DFT results

A-La$_2$O$_3$, complex of a Si-for-La substitution and a vacant O site, charge +2, at a 6-fold site of O, C1 but nearly Cs symmetry | RPBE at r2SCAN's lattice | average Si–O bond length over 4 bonds to the defect Si 1.674 Å